Computed values

Calculations on zincblende beryllium telluride(110) surface (13.9 Å thick) with revPBE yield a surface formation energy of 0.4 J m-2.
Calculations on the (100) facet of lanthanum monosilicide (LaSi) (Cmcm) (11.5 Å thick) with r2SCAN (remark: doubtful: it includes the strain energy of another functional's geometry) yield a surface formation energy of 1.3 J m-2.
With PBEsol, we obtain for the (001) surface of Cu2Sb-type MnAlGe (P4/nmm) (17.5 Å film) a surface formation energy of 1.5 J m-2.
With r2SCAN, we obtain for ordered In$_{0.25}$Al$_{0.5}$Ga$_{0.25}$As$_{0.75}$Sb$_{0.25}$(010) surface (Cm) (10.4 Å thick) a surface formation energy of 0.7 J m-2.
Calculations on the (0001) surface of Mn3Sn (P63/mmc) (4.2 Å film) with MACE-MPA-0 (machine-learned potential) yield a surface formation energy of 1.1 J m-2.
With SevenNet-0 (machine-learned potential), we obtain for the (110) surface of LiF (Fm-3m) (9.9 Å film) a surface formation energy of 0.7 J m-2. In experiments on LiF (Fm-3m), the surface energy is 0.34 J/m² (experimental).
With PET-OMAD-S (machine-learned potential), we obtain for PbSnTe$_{2}$(110) surface (P4/mmm) (19.4 Å thick) a surface formation energy of 0.2 J m-2.
Calculations on the (11$\bar{2}$0) facet of magnesium germanium nitride (MgGeN$_{2}$) (P3m1) (8.0 Å thick) with PBEsol yield a surface formation energy of 1.2 J m-2.
With PBE, we obtain for the (001) surface of La2CdSnO6 (P21/c) (12.0 Å film) (remark: doubtful: it includes the strain energy of another functional's geometry) a surface formation energy of 0.8 J m-2.
Calculations on the (001) surface of CeO2 (I41/amd) (5.9 Å film) with PBEsol (remark: doubtful: it includes the strain energy of another functional's geometry) yield a surface formation energy of 0.8 J m-2. In experiments on CeO2 (Fm-3m), the mean surface energy is 0.86 J/m² (surface enthalpy, hydrated surface, averaged over facets, calorimetry on nanoparticles).
Calculations on the (100) surface of CoNiB2 (C2/m) (7.2 Å film) with PW91 (remark: doubtful: it includes the strain energy of another functional's geometry) yield a surface formation energy of 2.3 J m-2.
Calculations on CoPtNi$_{2}$Si$_{4}$(001) surface (P2$_{1}$/m) (7.7 Å thick) with PBE yield a surface formation energy of 1.6 J m-2.